r²SCAN+rVV10 run on Hg4As2BrCl in Pmma finished: electron effective mass = 0.11 electron masses
r²SCAN+rVV10 run on Mg2PdIn2 in No. 99 finished: volume = 20 Å³ per atom
r²SCAN+rVV10 run on SbTeCl in No. 156 finished: density = 5.06 g/cm³, energy above competing phases = 4 meV/atom, cohesive energy = 2.76 eV/atom
r²SCAN run on Sc4N3S in No. 166 finished: resistivity at 300 K of a square wire 8 nm wide in r2SCAN = 30.8 μΩ cm